NbC6 (niobium carbide) (R-3m, no. 166) was studied in r2SCAN, where its shear modulus G equals 171 GPa and its tensile modulus equals 419 GPa.

the Nb-Fe-Au compound NbFe2Au7 (P4/mmm, no. 123) was studied in r2SCAN, where its formation energy per atom equals 0.13 eV/atom.

Within r2SCAN, the Hf-Fe-Be compound Hf2Fe2Be15 (R-3m, no. 166) is found to have an incompressibility of 135 GPa.

the Li-Tm-Ta compound LiTmTa5 (P63/mmc, no. 194) was studied in r2SCAN (remark: 4f moments left out), where its magnetic moment equals 0.00 Bohr magnetons per atom.

the Lu-Cr-Zn compound LuCr2Zn4 (I4/mmm, no. 139) (double counting: fixed, bands: r2scan, kelvin: 600) was studied in r2SCAN+DMFT at 600 K with a fixed double counting, paramagnetic, where its DMFT spectral gap in the paramagnetic state equals 0.0 eV, its largest long-time local moment (z component, paramagnetic DMFT) equals 1.72 μ_B and its highest DMFT-calculated instantaneous local moment along the quantization axis equals 2.64 μ_B.

Within the RPA on two polymorphs, orthorhombic-I O2Zr is found to have a RPA correction to the energy relative to the starting structure of 0.0 meV per atom and an energy above the starting polymorph (RPA) of 0.0 meV per atom.

Within HSEsol, TlAgF4 (R-3m) is found to have a computed band-gap energy of 1.66 eV.

TiPd4Cu3 (Im-3m) was studied in r2SCAN, where its cell volume per atom equals 13.7 Å^3/atom.